{"compound": "CoCu", "space_group": "P6̄m2, No. 187", "system": "(112̄0) facet, film thickness 8.6 Å", "method": "RPBE", "density of states within about 0.2 eV of the Fermi level [states/eV per atom]": 1.000, "largest spin moment on one atom [μB]": 1.823}
{"compound": "Sn₂GeW₃O₁₅", "space_group": "Cm, No. 8", "method": "DFT-PBEsol", "remark": "doubtful: the cell and its end members may not have kept one structure", "energy of mixing from SnWO5 and GeWO5 in the Cm structure [meV/atom]": -6.767}
{"compound": "Na₃HF₂", "space_group": "C2/m, No. 12", "system": "(100) facet, film thickness 15.1 Å", "method": "DFT-PBE", "distance between the film's outermost nuclei [Å]": 13.41, "shortest distance between two atoms [Å]": 2.248}
{"compound": "CdMnSe₂", "space_group": "R3m, No. 160", "system": "(112̄0) facet, film thickness 6.4 Å", "method": "DFT-PBEsol", "largest spin moment on one atom [μB]": 4.251}
{"compound": "Hf₂Ta₃C₅", "space_group": "I4/mmm, No. 139", "method": "MACE-MPA-0 (machine-learned potential)", "shear modulus (Hill average) [GPa]": 226.5, "Young's modulus (Hill average) [GPa]": 555.8, "elastic constant C11 [GPa]": 635.1, "elastic constant C12 [GPa]": 222.1, "elastic constant C13 [GPa]": 160.2, "elastic constant C33 [GPa]": 698.0}
{"compound": "LaScAl₂O₆", "space_group": "Imm2, No. 44", "system": "(100) facet, film thickness 7.9 Å", "method": "DFT (LDA)", "remark": "doubtful: the cell's symmetry or starting geometry may have kept it from a lower structure", "computed smallest direct gap [eV]": 2.941}
{"compound": "Ba₃SrTaNbO₉", "space_group": "P3m1, No. 156", "method": "mBJ", "remark": "doubtful", "hole mass (harmonic mean over directions) [m_e]": 2.362}
{"compound": "ordered InSe₀.₅S₀.₅", "system": "antimony substitutional on selenium (Sb_Se) in a sheet, substituted fraction x = 1/8", "method": "DFT-PBEsol", "computed widest gap near the Fermi level [eV]": 1.145, "computed gap between filled and empty levels [eV]": 0.181}